Computed values

According to LDA, a nanosheet of orthorhombic ordered Sn0.5Ge0.5Se0.5Te0.5 (No. 26) (3 layers) has a calculated bandgap of 0.62 eV.
According to r²SCAN, BaSr4 (R-3m) has an enthalpy of formation of 0.01 eV per atom.
According to LDA, a nanosheet of orthorhombic ordered SnS0.5Se0.5 (No. 38) (2 layers) (remark: doubtful) has a harmonic mean of the directional hole effective masses of 0.102 m₀.
At the r²SCAN level, a neutral F interstitial in Si5GeN8 (Pm) (28-atom cell) (remark: doubtful: the moment doesn't fit the electron count, so bands are partly filled on this k-mesh) shows a total spin magnetic moment of the cell of 0.802 μB and a largest on-site spin moment of 0.339 μB.
At the rev-vdW-DF2 level, trigonal ordered As2Se0.5S0.5 (No. 156) shows an average DOS within approximately ±0.4 eV of the Fermi level of 0.379 states/eV per atom.
According to GGA-PBE, a (100)-oriented surface of monoclinic ordered TiGe0.5Si1.5 (No. 5) (4.2 Å film) has a mean NN distance of 2.473 Å, a geometric slab thickness excluding atomic radii of 2.524 Å and a minimum interatomic distance of 2.421 Å.
According to GGA-PBE, a (11-20)-oriented surface of rhombohedral ordered In0.5Al0.5P (No. 160) (4.0 Å film) has an ionization energy of 5.66 eV.
According to AM05, the (100) surface of HfTa4C5 (C2/m) (18.2 Å film) has an average DOS within approximately ±0.2 eV of the Fermi level of 0.325 states/eV per atom.
At the LDA level, a sheet of Sn2S3Se (Pm) (1 layer) shows a harmonic mean of the directional hole effective masses of 0.446 m₀.
At the GGA-PBE level, hexagonal ordered Ta0.5Nb0.5C (No. 187) shows an average DOS within approximately ±0.4 eV of the Fermi level of 0.421 states/eV per atom.
According to r²SCAN, a (010)-oriented surface of orthorhombic SnZn2O4 (No. 55) (9.7 Å film) has an ionization energy of 6.38 eV. In experiments on SnZn2O4 (Fd-3m), the ionisation energy is 7.94 eV.
At the r²SCAN level, 1T-TiSe2 shows an average DOS within approximately ±0.2 eV of the Fermi level of 0.245 states/eV per atom and an avg. Fermi velocity v_F of 3.957 10⁵ m/s.
According to GGA-PBE, a (10-10)-oriented surface of trigonal NiPtTe2 (No. 164) (10.8 Å film) has an average DOS within approximately ±0.2 eV of the Fermi level of 0.625 states/eV per atom.
According to HSE06@PBE, a (001)-oriented surface of cubic Na3SbS4 (10.7 Å film) has an ionization energy of 6.97 eV.
At the GGA-PBE level, a (010)-oriented surface of orthorhombic IrTiO4 (No. 65) (9.7 Å film) shows a WF of 5.90 eV.
At the LDA level, a (100)-oriented surface of orthorhombic ordered W0.5Mo0.5N (No. 44) (7.2 Å film) shows a WF of 4.49 eV.